HSE06 on r2SCAN geometries predicts that a Zn atom (bonded to 4 O; 3.37 Å from the defect) at interstitial H (charge -1; as H on metal; nearest metals Ga at 1.6 Å, Zn at 2.4 Å, Ga at 3.3 Å, Zn at 3.4 Å and Zn at 3.5 Å) in low-density amorphous InGaZnO4 (4.75 g/cm³) (remark: such values missed their lab check; a learned potential made the glass; usually not the lowest form at this charge) has a zinc-67 quadrupolar coupling C_Q of -25.5 MHz.

r²SCAN predicts that a Zn atom (bonded to 5 O at 1.90 to 2.37 Å) in amorphous multicomponent oxide with In, Ga and Zn cations in a mole ratio of 4:2:3 (defect-free, quenched sample 6) (remark: such values missed their lab check; a learned potential made the glass) has a zinc-67 quadrupolar coupling C_Q of -25.6 MHz and a ηQ of 0.31.

HSE06 on r2SCAN geometries gives a Zn atom (bonded to 4 O; 3.84 Å from the defect) at interstitial H (charge -1; as H on metal; nearest metals Zn at 1.6 Å, Zn at 1.7 Å, Zn at 2.2 Å, Zn at 2.8 Å and Zn at 3.2 Å) in amorphous oxide of Ga and Zn in the atomic ratio 1:5 (remark: such values missed their lab check; a learned potential made the glass; usually not the lowest form at this charge; includes a lasting rearrangement of the glass) a zinc-67 quadrupolar coupling C_Q of 30.6 MHz.

LAK on r2SCAN geometries gives a Zn atom (bonded to 4 O; 3.69 Å from the defect) at an O vacancy holding one H (charge -1; as H on metal; the missing O was bonded to 2 In and 2 Zn; nearest metals Zn at 1.6 Å, In at 1.9 Å, Zn at 2.3 Å, In at 2.8 Å and Zn at 3.5 Å) in amorphous multicomponent oxide with In, Ga and Zn cations in a mole ratio of 1:1:2 (remark: such values missed their lab check; a learned potential made the glass; metals trap two of the electrons, and in HSE06 such forms are almost never as stable as charge +1) a zinc-67 quadrupolar coupling C_Q of 15.3 MHz.

HSE06 on r2SCAN geometries predicts that a Zn atom (bonded to 4 O at 1.90 to 2.02 Å) in amorphous In-Ga-Zn oxide (In:Ga:Zn = 3:1:2) (defect-free, quenched sample 2) (remark: such values missed their lab check; a learned potential made the glass; the sign means little, as η is near 1) has a zinc-67 quadrupolar coupling C_Q of -14.9 MHz.

HSE06 on r2SCAN geometries gives a Zn atom (neighbours O at 1.94, 1.96, 1.97 and 2.13 Å; nearest metal Ga at 2.79 Å; 2.54 Å from the defect) at interstitial H (charge +1; as a hydroxyl; nearest metals Zn at 2.5 Å, Zn at 2.5 Å, Zn at 2.5 Å, In at 2.6 Å and Zn at 3.1 Å) in amorphous multicomponent oxide with In, Ga and Zn cations in a mole ratio of 1:3:6 (remark: such values missed their lab check; a learned potential made the glass) a zinc-67 quadrupolar coupling C_Q of 23.4 MHz and a ηQ of 0.30.

r²SCAN gives a Zn atom (bonded to 4 O at 1.91 to 2.10 Å) in amorphous multicomponent oxide with In, Ga and Zn cations in a mole ratio of 1:2:1 (defect-free, quenched sample 4) (remark: such values missed their lab check; a learned potential made the glass) a zinc-67 quadrupolar coupling C_Q of -26.4 MHz and a ηQ of 0.34.

r²SCAN gives a Zn atom (bonded to 4 O at 1.90 to 2.04 Å) (the higher in coupling of 2 such) in amorphous multicomponent oxide with In, Ga and Zn cations in a mole ratio of 1:1:4 (defect-free, quenched sample 1) (remark: such values missed their lab check; a learned potential made the glass) a zinc-67 quadrupolar coupling C_Q of 19.7 MHz and a ηQ of 0.45.

HSE06 on r2SCAN geometries predicts that a Zn atom (bonded to 4 O; 3.68 Å from the defect) at an O vacancy (charge +2; the missing O was bonded to 3 In and 1 Zn; nearest metals Zn at 1.7 Å, In at 2.6 Å, In at 2.7 Å, In at 2.8 Å and Zn at 3.2 Å) in amorphous oxide of In and Zn in the atomic ratio 1:3 (remark: such values missed their lab check; a learned potential made the glass; includes a lasting rearrangement of the glass) has a zinc-67 quadrupolar coupling C_Q of 17.0 MHz.

LAK on r2SCAN geometries gives a Zn atom (bonded to 4 O; 2.40 Å from the defect) at an O vacancy (charge 0; the missing O was bonded to 1 In and 3 Zn; nearest metals In at 1.5 Å, Zn at 1.7 Å, Zn at 2.4 Å, Zn at 2.4 Å and In at 3.4 Å) in amorphous oxide of In and Zn in the atomic ratio 1:1 (remark: such values missed their lab check; a learned potential made the glass) a zinc-67 quadrupolar coupling C_Q of -16.0 MHz.

r²SCAN predicts that a Zn atom (neighbours O at 1.89, 1.96 and 2.00 Å; H at 1.71 Å; nearest metal Zn at 2.77 Å; 1.71 Å from the defect) at an O vacancy holding one H (charge +1; as H on metal; the missing O was bonded to 1 In and 3 Zn; nearest metals Zn at 1.9 Å, Zn at 2.0 Å, In at 2.4 Å, Zn at 2.8 Å and Zn at 3.1 Å) in amorphous oxide of In and Zn in the atomic ratio 1:5 (remark: such values missed their lab check; a learned potential made the glass) has a zinc-67 quadrupolar coupling C_Q of -14.5 MHz and a ηQ of 0.67.

LAK on r2SCAN geometries predicts that a Zn atom (with a share of the trapped electrons; neighbours O at 1.98, 2.02 and 2.10 Å; nearest metal Ga at 2.47 Å; 1.61 Å from the defect) at an O vacancy holding one H (charge -1; as H on metal; the missing O was bonded to 1 Ga and 3 Zn; nearest metals Ga at 1.6 Å, Zn at 1.6 Å, Ga at 2.0 Å, Ga at 3.2 Å and Ga at 3.3 Å) in amorphous multicomponent oxide with In, Ga and Zn cations in a mole ratio of 1:3:2 (remark: such values missed their lab check; a learned potential made the glass; it may ionize in a larger cell; metals trap two of the electrons, and in HSE06 such forms are almost never as stable as charge +1) has a zinc-67 quadrupolar coupling C_Q of 26.0 MHz and a ηQ of 0.23.

r2SCAN with semicore states gives a Zn atom (bonded to 4 O at 1.90 to 2.21 Å) in amorphous oxide of Ga and Zn in the atomic ratio 1:2 (defect-free, quenched sample 2) (remark: such values missed their lab check; a learned potential made the glass) a zinc-67 quadrupolar coupling C_Q of 27.6 MHz.

r²SCAN gives a Zn atom (bonded to 4 O at 1.92 to 2.03 Å) in amorphous In-Ga-Zn oxide (In:Ga:Zn = 2:1:3) (defect-free, quenched sample 2) (remark: such values missed their lab check; a learned potential made the glass) a zinc-67 quadrupolar coupling C_Q of 14.2 MHz and a ηQ of 0.62.

r²SCAN predicts that a Zn atom (bonded to 4 O; 3.08 Å from the defect) at an O vacancy (charge 0; the missing O was bonded to 2 In, 1 Ga and 1 Zn; nearest metals Ga at 1.7 Å, In at 2.0 Å, In at 2.2 Å, Zn at 2.2 Å and Zn at 3.1 Å) in amorphous multicomponent oxide with In, Ga and Zn cations in a mole ratio of 2:1:1 (remark: such values missed their lab check; a learned potential made the glass; it may ionize in a larger cell) has a zinc-67 quadrupolar coupling C_Q of 23.0 MHz and a ηQ of 0.76.

LAK on r2SCAN geometries gives a Zn atom (bonded to 4 O; 2.11 Å from the defect) at an O vacancy (charge 0; the missing O was bonded to 2 Ga and 2 Zn; nearest metals Ga at 1.4 Å, Ga at 1.6 Å, Zn at 2.1 Å, Zn at 2.6 Å and Ga at 3.4 Å) in amorphous oxide of Ga and Zn in the atomic ratio 2:1 (remark: such values missed their lab check; a learned potential made the glass) a zinc-67 quadrupolar coupling C_Q of -26.2 MHz.

LAK on r2SCAN geometries predicts that a Zn atom (bonded to 4 O; 2.94 Å from the defect) at an O vacancy holding one H (charge +1; as H on metal; the missing O was bonded to 3 Ga; nearest metals Ga at 2.0 Å, Ga at 2.4 Å, Ga at 2.5 Å, Ga at 3.1 Å and Zn at 3.5 Å) in amorphous oxide of Ga and Zn in the atomic ratio 5:1 (remark: such values missed their lab check; a learned potential made the glass) has a zinc-67 quadrupolar coupling C_Q of -24.7 MHz.

HSE06 on r2SCAN geometries gives a Zn atom (bonded to 4 O; 3.40 Å from the defect) at interstitial H (charge -1; as H on metal; nearest metals Zn at 1.7 Å, Zn at 1.7 Å, In at 2.7 Å, In at 3.2 Å and Zn at 3.4 Å) in amorphous In-Ga-Zn oxide (In:Ga:Zn = 2:1:2) (remark: such values missed their lab check; a learned potential made the glass; usually not the lowest form at this charge) a zinc-67 quadrupolar coupling C_Q of 25.1 MHz.